Relaxed structures from a DFT study of gaseous SbMe2(NHtBu); name: (tert-butylamido)dimethylantimony

They can include metastable forms and fragments. An ion may have rearranged or come apart. Learned potentials proposed many of the starting structures.

The neutral form of SbMe2(NHtBu) (6 C, 16 H, 1 N and 1 Sb atoms, singlet), relaxed in ωB97X-D3(BJ):
24
pbc="F F F"
Sb 0.303 1.331 1.274
C -1.441 2.363 0.566
H -2.324 1.711 0.647
H -1.612 3.267 1.17
H -1.312 2.663 -0.484
C -0.617 0.767 3.114
H -1.579 0.272 2.916
H 0.036 0.072 3.661
H -0.793 1.656 3.737
C 0.052 -2.23 -1.248
C 0.565 -0.837 -0.861
C 2.085 -0.888 -0.675
C 0.211 0.168 -1.972
N -0.053 -0.479 0.427
H 0.293 -2.958 -0.458
H 0.504 -2.571 -2.193
H -1.043 -2.218 -1.383
H 2.486 0.098 -0.388
H 2.583 -1.193 -1.609
H 2.347 -1.606 0.117
H -0.882 0.246 -2.089
H 0.6 1.171 -1.729
H 0.641 -0.13 -2.943
H -1.048 -0.677 0.403

The cation of SbMe2(NHtBu) (6 C, 16 H, 1 N and 1 Sb atoms, charge +1, doublet), relaxed in ωB97X-D3(BJ):
24
pbc="F F F"
Sb 0.172 0.484 1.807
C 0.521 2.483 1.199
H -0.272 2.769 0.496
H 0.463 3.101 2.106
H 1.511 2.585 0.738
C -1.646 0.623 2.87
H -2.352 1.238 2.293
H -2.06 -0.379 3.041
H -1.447 1.1 3.84
C 0.868 -2.216 -0.814
C 0.265 -0.817 -1.018
C 1.361 0.22 -1.244
C -0.733 -0.824 -2.187
N -0.509 -0.452 0.187
H 1.574 -2.219 0.031
H 1.41 -2.526 -1.72
H 0.082 -2.963 -0.619
H 0.94 1.227 -1.38
H 1.931 -0.031 -2.149
H 2.083 0.234 -0.408
H -1.54 -1.554 -2.016
H -1.181 0.17 -2.331
H -0.211 -1.109 -3.113
H -1.228 -1.144 0.392

The anion of SbMe2(NHtBu) (6 C, 16 H, 1 N and 1 Sb atoms, charge -1, doublet), relaxed in ωB97X-D3(BJ):
24
pbc="F F F"
Sb 0.926 1.906 -0.231
C -0.551 3.574 0.271
H -0.822 4.123 -0.648
H -1.471 3.161 0.72
H -0.096 4.282 0.99
C 0.946 1.5 1.899
H 1.618 0.651 2.09
H 1.308 2.391 2.437
H -0.062 1.256 2.274
C -0.799 -1.174 0.664
C 0.079 -1.317 -0.587
C -0.794 -1.062 -1.835
C 0.613 -2.764 -0.651
N 1.199 -0.387 -0.481
H -1.623 -1.91 0.663
H -0.191 -1.319 1.57
H -1.233 -0.162 0.706
H -1.179 -0.03 -1.811
H -1.646 -1.765 -1.901
H -0.188 -1.172 -2.753
H -0.204 -3.508 -0.716
H 1.263 -2.891 -1.535
H 1.22 -2.976 0.244
H 1.688 -0.408 -1.377

The neutral form of SbMe(NHtBu) (5 C, 13 H, 1 N and 1 Sb atoms, doublet), relaxed in ωB97X-D3(BJ):
20
pbc="F F F"
Sb -1.815 0.557 1.38
C -1.097 0.158 3.36
H -0.184 0.736 3.568
H -0.879 -0.914 3.471
H -1.864 0.44 4.095
C 1.238 -1.208 -1.18
C 0.254 -0.083 -0.828
C 0.938 1.282 -1.014
C -0.975 -0.176 -1.737
N -0.17 -0.272 0.563
H 0.755 -2.19 -1.063
H 2.116 -1.177 -0.514
H 1.597 -1.111 -2.217
H 1.272 1.429 -2.054
H 0.242 2.096 -0.753
H 1.819 1.365 -0.357
H -1.683 0.647 -1.54
H -0.68 -0.107 -2.795
H -1.501 -1.13 -1.579
H 0.617 -0.342 1.195

The cation of SbMe(NHtBu) (5 C, 13 H, 1 N and 1 Sb atoms, charge +1, singlet), relaxed in ωB97X-D3(BJ):
20
pbc="F F F"
Sb 1.401 1.75 0.428
C 0.237 3.477 0.756
H 0.553 4.258 0.046
H -0.839 3.285 0.64
H 0.439 3.849 1.773
C -0.734 -1.076 -1.551
C -0.052 -0.879 -0.191
C 1.4 -1.347 -0.238
C -0.825 -1.605 0.917
N -0.082 0.573 0.119
H -0.764 -2.146 -1.803
H -0.189 -0.547 -2.347
H -1.772 -0.707 -1.531
H 1.971 -0.826 -1.025
H 1.438 -2.421 -0.467
H 1.906 -1.204 0.732
H -0.344 -1.457 1.896
H -0.857 -2.684 0.706
H -1.864 -1.244 0.977
H -1.024 0.951 0.163

The anion of SbMe(NHtBu) (5 C, 13 H, 1 N and 1 Sb atoms, charge -1, singlet), relaxed in ωB97X-D3(BJ):
20
pbc="F F F"
Sb -0.868 2.362 -0.077
C 0.297 2.773 1.727
H 0.407 3.867 1.839
H -0.22 2.379 2.616
H 1.303 2.327 1.672
C -0.43 -0.672 -1.91
C -0.163 -0.689 -0.391
C 1.318 -0.386 -0.135
C -0.498 -2.085 0.161
N -0.968 0.296 0.336
H 0.195 -1.406 -2.453
H -0.22 0.336 -2.303
H -1.491 -0.905 -2.112
H 1.546 0.637 -0.478
H 1.972 -1.099 -0.668
H 1.53 -0.44 0.945
H -0.305 -2.116 1.246
H 0.1 -2.873 -0.331
H -1.565 -2.319 -0.001
H -1.94 0.013 0.317
